Computed values

DFT (PBE) predicts that CdZn2Te3 (cadmium zinc telluride) in P3m1 (pressurized to 2 GPa) has a unit-cell parameter a of 4.397 angstrom, a unit-cell edge length c of 10.87 angstrom, a density of 5.713 g/cm³, a mean nearest-neighbour (NN) spacing of 2.668 angstrom and a mean distance between the cadmium site and the 4 closest atoms of 2.785 angstrom.